Simulation summary

formula	symmetry	system	method	remark	isotropic part of the ²⁹Si hyperfine tensor [MHz]	silicon-29 dipolar hyperfine coupling constant (A∥ − A_iso)/2 [MHz]
diamond cubic Si	Fd-3m	Ge on Si's site next to interstitial Cu, charge 0, spin 1/2, about C2v symmetry, nucleus: Si with 4 Si at 2.35 to 2.36 Å, 4.8 Å from the atom with the most spin, mean of 2 alike	HSE06 hybrid DFT	probably depends on the cell's size; the isotropic part lacks core polarization	-58.8	-1.70
4H-SiC	-	phosphorus-beryllium pair (PSi–BeSi), 4H polytype, charge 0, spin 1/2, on the hexagonal site of Si and the quasi-cubic site of Si, about C1 symmetry, nucleus: Si with 4 C at 1.86 to 1.90 Å, 1.86 Å from the atom with the most spin, the highest in isotropic coupling's size of 3 such	HSE06 hybrid DFT	the isotropic part lacks core polarization	28.6	-1.05